Calculated properties

[DFT-PBE] Mg2O6SiSn (#146), using the Mg2GeSiO6 cell parameters: calculated E_g = 3.74 eV
[DFT (LDA)] Cd2F6Zn (#71), at 3 GPa: volume per atom = 11.5 A^3/atom